Simulation summary

Formula & System & Method & Remark & Stable charge across the gap of Si [e] \\
\hline
interstitial O near the interface of HfO$_2$/SiO$_2$ on Si(110) & 2.3 Å into the amorphous HfO2 from interface 3, the second interface of SiO2 with HfO2, bonded to 3 Hf + 1 O at charge 0, bonded to 2 Hf at charge -2 & HISS & one site in one model; shallow levels aren't counted & -2 \\
near-interface V_O at Si(001)/SiO$_2$, interface model 3 & 5.6 Å into the amorphous SiO2 from interface 1 & r²SCAN & one site in one model; shallow levels aren't counted & 0.00 \\
Hf_Si point defect near the Si$_4$O$_5$N$_2$/Si(001) interface & 1.7 Å into the amorphous Si4O5N2 from interface 2, at a site bonded to 1 N + 3 O & r²SCAN & one site in one model; shallow levels aren't counted & 0.00 \\
a Si dangling bond (backed by two Si and one O) with added H near the interface of Al2O3/SiO2 on Si(001) & 0.6 Å into the Si from interface 1, the upper (001) face of Si against SiO2 & HSE & one site in one model; shallow levels aren't counted; a lower structure may be missing & 0.00 \\
Si on Hf's site near the interface of HfO2 on Si(001) & 3.6 Å into the amorphous HfO2 from interface 1, the upper (001) face of Si against HfO2, at a site bonded to 8 O & HSE & one site in one model; shallow levels aren't counted; includes a wider rearrangement of the stack & 0.00 \\
N_2O≡Sb in place of N_2O≡Si• near the interface of Si$_2$N$_2$O on Si(001) & 3.4 Å into the amorphous Si2N2O from interface 2 & HISS & one site in one model; shallow levels aren't counted & 0.00 \\
interstitial H near the Si$_3$N$_4$/Si(111) interface & 3.1 Å into the amorphous Si3N4 from interface 2, bonded to 2 Si at charge +1, bonded to 1 Si at charge -1 & r²SCAN & one site in one model; shallow levels aren't counted; includes a wider rearrangement of the stack & 1 \\
interstitial O near the interface of ZrO$_2$/SiO$_2$ on Si(001) & 0.9 Å into the amorphous SiO2 from interface 1, the upper (001) face of Si against SiO2, bonded to 2 Si at charge +1, bonded to 2 Si at charge -2 & r²SCAN & one site in one model; shallow levels aren't counted; the defect moves or rebonds away from this site; its depth differs with its charge & -2 \\
O vacancy near an interface of the Hf$_{0.5}$Zr$_{0.5}$O$_2$/SiO$_2$/Si(001) stack & 1.3 Å into the amorphous SiO2 from interface 4, the lower (001) face of Si against SiO2, at a site bonded to 2 Si & HISS & one site in one model; shallow levels aren't counted & 0.00 \\
V_O–2F complex near the Al$_2$O$_3$/Si(001) interface & 0.2 Å into the amorphous Al2O3 from interface 1, the upper (001) face of Si against Al2O3 & HISS & one site in one model; shallow levels aren't counted & 0.00 \\